## ordered TaGe0.5Si1.5 (P4/nmm), same cell size and shape as W2GeSi3
HSE results
calculated VBM–CBM gap: 0.00 eV
measured: unstrained TaGe0.5Si1.5 (alloy): band gap = 0 eV (metallic, no gap)

## LiRhS2 (P-3m1)
TASK results
electron effective mass m*: 0.63 m_0